Simulation summary

CoAu2Zn5 (space group I4/mmm), (100) surface, 7.9 Å film
functional: GGA-PBEsol
calculated E<sub>g</sub>: 0.00 eV

SnSi2O6 (space group C222)
functional: TPSSh
calculated E<sub>g</sub>: 4.72 eV

L12 TiAl<sub>3</sub> (space group #221), (111) facet, slab thickness = 9.1 Å
functional: rev-vdW-DF2
calculated E<sub>g</sub>: 0.00 eV
experiment: bulk TiAl3 (phase not stated): band gap = 0 eV (metallic, no gap)

Rb<sub>3</sub>OI (space group #194), (11-20) facet, slab thickness = 11.6 Å
functional: r2SCAN+D4
calculated E<sub>g</sub>: 0.72 eV

NbMnAs (space group P-62m), (10-10) surface, 11.1 Å film
functional: HSE12s
remark: not the ground state
calculated E<sub>g</sub>: 0.00 eV

ZrTi<sub>2</sub>VN<sub>4</sub> (space group #166), (11-20) facet, slab thickness = 6.0 Å
functional: HSE
calculated E<sub>g</sub>: 0.00 eV

GdLuO<sub>3</sub> (space group #62)
functional: HSE
calculated E<sub>g</sub>: 6.06 eV

zinc-blende AlAs (space group F-43m), (110) surface, 8.0 Å film
functional: PBEsol+D3(BJ)
calculated E<sub>g</sub>: 1.12 eV
experiment: bulk AlAs (cubic, F-43m): band gap = 2.16 eV (indirect)

Mn2AuC (space group R-3m), (11-20) surface, 7.2 Å film
functional: PBEsol+DMFT
calculated E<sub>g</sub>: 0.00 eV

LaPdGe<sub>2</sub>Si (space group #107)
functional: rev-vdW-DF2
calculated E<sub>g</sub>: 0.00 eV

KInTe<sub>2</sub> (space group #140), (100) facet, slab thickness = 4.3 Å
functional: HISS+SOC
calculated E<sub>g</sub>: 3.00 eV

TiSnS<sub>4</sub> (space group #74), (110) facet, slab thickness = 10.0 Å
functional: GGA-PBEsol
calculated E<sub>g</sub>: 0.84 eV

Ru3Ni (space group P-6m2)
functional: HISS
calculated E<sub>g</sub>: 0.00 eV

Fe2Co2Ni (space group I4mm), (100) surface, 4.9 Å film
functional: PBEsol+DMFT
calculated E<sub>g</sub>: 0.00 eV

ZrS<sub>2</sub>, (001)-oriented slab, ≈13 Å thick, S → O substitution at the outermost S sites
functional: HISS+SOC
calculated E<sub>g</sub>: 1.73 eV

Mg<sub>3</sub>Y<sub>3</sub>PtSi<sub>2</sub> (space group #189), (10-10) facet, slab thickness = 6.2 Å
functional: DFT-LDA
calculated E<sub>g</sub>: 0.00 eV

BaRuPtO<sub>6</sub> (space group #149)
functional: HSE
calculated E<sub>g</sub>: 0.00 eV

ScVAsPO<sub>8</sub> (space group #8)
functional: GW (G0W0 from r2SCAN)
calculated E<sub>g</sub>: 3.01 eV

AuAlS<sub>2</sub> (space group #13), (110) facet, slab thickness = 15.7 Å
functional: HSE
calculated E<sub>g</sub>: 1.77 eV

SrSc4Ni5 (space group P4/mmm), (110) surface, 4.5 Å film
functional: HSE
calculated E<sub>g</sub>: 0.00 eV

Co<sub>4</sub>ZnGa<sub>3</sub> (space group #166), (10-10) facet, slab thickness = 4.6 Å
functional: GGA-PBEsol
calculated E<sub>g</sub>: 0.00 eV

TlSbF6 (space group C2/m), (100) surface, 15.3 Å film
functional: HSE12s
calculated E<sub>g</sub>: 5.40 eV

Li<sub>3</sub>CuCl<sub>4</sub> (space group #160), (11-20) facet, slab thickness = 7.6 Å
functional: HISS
calculated E<sub>g</sub>: 4.94 eV

Th2Pd2In (space group P4/mbm), (100) surface, 15.6 Å film
functional: HSE
calculated E<sub>g</sub>: 0.00 eV

SrCuP (space group P-6m2), (11-20) surface, 10.1 Å film
functional: HISS+SOC
calculated E<sub>g</sub>: 0.99 eV

CsI<sub>4</sub> (space group #14)
functional: HSE
calculated E<sub>g</sub>: 2.67 eV

Sc<sub>2</sub>InS, (11-20)-oriented slab, around 9 Å in thickness, indices relative to the ordered structure's axes
functional: HSE
calculated E<sub>g</sub>: 0.00 eV

ordered W<sub>1.5</sub>Mo<sub>0.5</sub>Cr (space group #123), (101) facet, slab thickness = 8.7 Å
functional: HSE
calculated E<sub>g</sub>: 0.00 eV

BaSrCa2Zn2N4 (space group Amm2)
functional: GGA-PBEsol
calculated E<sub>g</sub>: 0.50 eV

Ti<sub>4</sub>TaRu (space group #12), (010) facet, slab thickness = 11.1 Å
functional: HSE
calculated E<sub>g</sub>: 0.00 eV

HfNiAuAl (space group P-3m1)
functional: HISS
calculated E<sub>g</sub>: 0.00 eV

ordered Hf<sub>2.5</sub>Ti<sub>0.5</sub>Rh<sub>2</sub> (space group #123), (110) facet, slab thickness = 9.2 Å
functional: HSEsol
calculated E<sub>g</sub>: 0.00 eV